Crystal  Space group  Case  Method  Surface energy per unit area [J/m^2]
CdTiO3  Pna21  (100) surface  r²SCAN+rVV10  1.27
Fe4CoGa2  R-3m  (0001) surface, another cut  DFT (r2SCAN)  1.76
ScZr2N3  Immm  (103) surface  r²SCAN+rVV10  1.83
Cs3ZnBr5 (cesium zinc bromide)  I4/mcm  (102) surface plane  r²SCAN+rVV10  0.28
Ag4In3Ga(SeO4)8  C2/m  (10-1) surface  DFT (r2SCAN)  0.39
GeAs4Te7  P-3m1  (10-14) surface plane  DFT (r2SCAN)  0.21
In7Ag16LuB8S32  I-4  (102) surface plane  DFT (r2SCAN)  0.40
Sc4As3  I-43d  (321) surface  DFT (r2SCAN)  1.19
intermetallic TiNiZn2  F-43m  (331) surface plane, spin polarisation off  DFT (r2SCAN)  1.88
Bi3Ta12O32(AsO4)  Cm  (110) surface  DFT (r2SCAN)  1.00
Ag2HgSnTeS3  Cm  (010) surface  r²SCAN+rVV10  0.46
VFeSb  F-43m  (110) surface  DFT (r2SCAN)  1.48